Computed values

Calculations on one calcium atom on an unsupported 1T-HfS2 monolayer with two sulfur vacancies, one on each side, at the closest possible distance (at its adsorption site) with r2SCAN+rVV10 (remark: this method missed its lab check) yield a distance from the sheet's mid-plane of 2.74 Å. Calculations on interstitial Os (Os_i) in ZrC [Fm-3m] with r²SCAN yield a Bader charge of Os of 0.14 e, a magnetic moment of Os of 0 μB, a relaxation volume of 25.9 Å³, a shortest Os-C distance of 1.95 Å and a shortest Os-Zr distance of 2.24 Å. Calculations on AlN with dual cation substitution by Ga (12.5%) and Y (12.5%) in the layered-hexagonal (h-BN-type) phase, layers held planar (fully relaxed, single Al36Ga6Y6N48 SQS) with r2SCAN+rVV10 yield a volume per cation site of 21.51 Å³ and a c/a ratio of 1.280. Calculations on S on a lattice site (SSi) in Si (tetrahedral Td center with net charge +2) with RPBE at r2SCAN's lattice yield a mean distance from S to 4 Si neighbours (for the defect's S, 64-site cell, one k-point) of 2.432 Å. With r2SCAN ΔSCF on r2SCAN+rVV10 geometries, we obtain for an N atom (bonded to 3 C and Al) of intact adsorbed AlH3(NMe3) on Ir(111)-(2×2)-O (θ = 1/4, fcc sites) (areal coverage of 0.98 per square nanometer) (remark: not checked against measurements; at best metastable, as a reacted form is lower) a core-level N 1s binding-energy shift (relative to N bonded to 3 C and Al in gaseous AlH3(NMe3), after adding the adsorbate-free surface's work function) of -1.52 eV, an initial-state part of the N 1s shift (relative to N bonded to 3 C and Al in gaseous AlH3(NMe3), after adding the adsorbate-free surface's work function) of 0.28 eV and a final-state (screening) part of the N 1s shift (relative to N bonded to 3 C and Al in gaseous AlH3(NMe3), after adding the adsorbate-free surface's work function) of -1.80 eV. With HSE06 on r2SCAN geometries, we obtain for a hydroxyl's O at interstitial H (charge +1) in InGaZnO4 (amorphous, low density, 4.75 g/cm³) (remark: such values missed their lab check; a learned potential made the glass; some sites aren't minima in HSE06; some sites include a lasting rearrangement of the glass) a size of the quadrupole coupling C_Q of ¹⁷O (mean over 33 sites) of 5.91 MHz, a size of the quadrupole coupling C_Q of ¹⁷O (lowest of 33 sites) of 3.72 MHz, a size of the quadrupole coupling C_Q of ¹⁷O (highest of 33 sites) of 8.00 MHz and a scatter (1σ) of the size of the quadrupole coupling C_Q of ¹⁷O (over 33 sites) of 1.09 MHz. Calculations on an O atom (neighbours Ga at 1.84 Å (which has 5 O), Ga at 1.89 Å (5 O), Ga at 2.01 Å (6 O)) in amorphous 1:4:1 indium-gallium-zinc oxide (pristine structure from quench run 3) with HSE06 ΔSCF on r2SCAN geometries (remark: not checked against measurements; a learned potential made the glass) yield a core-level O 1s binding-energy shift (relative to its element's mean in the defect-free film) of -0.41 eV. With TASK, we obtain for V_Si near the SiO2/Si0.75Ge0.25(001) interface (Si0.75Ge0.25 pseudomorphic to Si) (distance into Si0.75Ge0.25 from interface 1: 0.9 Å, first coordination shell of 2 O and 2 Si) (remark: one site in one model; one charge is only metastable; the defect moves or rebonds away from this site; includes a wider rearrangement of the stack; its rebonding leaves an atom further out short of a bond; the same calculation in HSE06 missed its lab check) a transition level above valence band of Si0.75Ge0.25 (-1/-2) of 1.21 eV. Calculations on an O atom (bonded to 2 Ga and 1 Zn; 3.23 Å from the defect) at an O vacancy with one H 2.2 Å away (charge -1; as H on metal; the missing O was bonded to 2 Ga and 1 Zn; the metals nearest to the vacant site are Ga at 1.2 Å, Zn at 1.9 Å, Ga at 2.4 Å, Ga at 2.7 Å and Zn at 3.1 Å) in amorphous Ga-Zn-O with Ga:Zn = 2:1 with HSE06 on r2SCAN geometries (remark: such values missed their lab check; a learned potential made the glass; metals trap two of the electrons) yield a quadrupole coupling C_Q of ¹⁷O of 5.09 MHz. With HSE06 on r2SCAN geometries, we obtain for an In atom (bonded to 6 O at 2.16 to 2.57 Å) in amorphous 5:1:3 indium-gallium-zinc oxide (pristine structure from quench run 6) (remark: such values missed their lab check, which had only other elements; a learned potential made the glass) a quadrupole coupling C_Q of ¹¹⁵In of -154 MHz. Calculations on the reaction O-H* + VOCl3 → O-VOCl2* + HCl (first ligand exchange) on hydroxylated HfO2 (monoclinic) (-111), 2.3 terminal + 2.3 bridging OH/nm^2 (1.31 nm² supercell) with rev-vdW-DF2//r2SCAN+rVV10 (remark: r2SCAN+rVV10 missed its lab check on barriers; a lower path may exist; the products lie above the transition state; the saddle covers only part of the step; the saddle may be that of another motion) yield an activation barrier (from the start of the path) of 0.08 eV and a transition-state energy (relative to the separated reactants) of -0.90 eV. Calculations on Pt diffusion by exchange with a vacancy in Nb4N3 [I4/mmm] (at a Nb lattice site with a paired Nb vacancy, rich limits bounded by the pure elements or by spontaneously forming vacancies, no competing compounds included) with optB86b-vdW on r2SCAN geometries (remark: the same calculation in r2SCAN missed its lab check; diffusion in real samples may be far faster) yield an activation energy of diffusion with equilibrium vacancies (Nb-rich) of 4.96 eV and an activation energy of diffusion with equilibrium vacancies (N-rich) of 2.95 eV. Calculations on a defect pair of O on the P site and O on the P site (OP–OP) in InP (charge +1, spin 1/2, about Cs symmetry, nucleus: P with 4 In at 2.55 to 2.58 Å, 6.14 Å from the atom with the most spin) with r2SCAN on HSE06 geometries (remark: this charge is never the stable one) yield a net spin on the atom (in its Voronoi cell) of 0.010 electrons. Calculations on the reaction Mo(acac)3* → Mo(acac)2* + acac* on Mo(110) precovered with 4.6 CH3 per nm² (1.75 nm² cell, acac: acetylacetonate) with RPBE//rev-vdW-DF2 (remark: the reactant is unbound in this method, so this means little) yield an activation barrier from the adsorbed reactant of 1.60 eV. Calculations on a defect pair of La on the Zr site and Sc on the Hf site (LaZr–ScHf) in HfZrO4 [Pc] (polar orthorhombic phase, Hf and Zr in alternate (001) planes, charge -1, spin 1/2, about C1 symmetry, nucleus: O with 2 Zr at 2.04 to 2.17 Å and 1 Hf at 2.14 Å, 4.64 Å from the atom with the most spin) with r2SCAN on HSE06 geometries (remark: this charge is never the stable one; in a test radical the isotropic part was over 25% off the all-electron value) yield an isotropic ¹⁷O hyperfine coupling a of -3.70 MHz and an axial ¹⁷O hyperfine coupling b (A∥ = a + 2b) of -3.87 MHz. With r2SCAN+rVV10, we obtain for a 2-atom Co cluster on clean Si0.5Ge0.5(100), p(2×2)-reconstructed with buckled dimers (lowest-energy configuration found, surface reaction allowed) (remark: this method missed its lab check; an atom lies within the surface; it reacts with the surface, and a lower structure may well be missing) a binding energy per atom against isolated adatoms (positive if bound) of 0.52 eV and a binding energy per atom against free atoms (positive if bound) of 4.52 eV.